{"compound": "InGaAl2N4", "space_group": "P-42c, #112", "system": "V(Ga) (q = 0) center, cell size N_atoms = 32", "method": "DFT-LDA", "remark": "doubtful: the moment doesn't fit the electron count, so bands are partly filled on this k-mesh", "net spin moment of the cell [μB]": 0.778, "largest spin moment on one atom [μB]": 0.127}